DFT results

transition-state theory on RPBE with r²SCAN+rVV10's prefactor gives an isolated Cu adatom at an Ni-alloyed close-packed step edge on Cu(100) (Ni in alternate edge sites) (remark: the same calculation in r2SCAN+rVV10 missed its lab check on barriers; the added element's arrangement is assumed; the prefactor is assumed, and may be tenfold off) a single-path rate of adatom descent at the step via atomic exchange at 25 °C of 270 s⁻¹, a single-path rate of adatom descent at the step via atomic exchange at 100 °C of 29000 s⁻¹, a single-path rate of adatom descent at the step via atomic exchange at 250 °C of 6.2e+06 s⁻¹ and a single-path rate of adatom descent at the step via atomic exchange at 400 °C of 1.2e+08 s⁻¹.